Computed values

- a-SiO2/a-InGaZnO4 stack (model 2), In atom (bonded to 1 H at 1.91 Å and 5 O at 2.08 to 2.37 Å; bonded to the added H; 2.6 Å into the amorphous InGaZnO4 from the interface) at an O vacancy with added H (charge +1; 1.0 Å into the amorphous InGaZnO4 from the interface) in a stack: HSE (remark: one small model of the interface; includes a wider rearrangement of the stack) q_IAO(In) in the ground state 1.10 e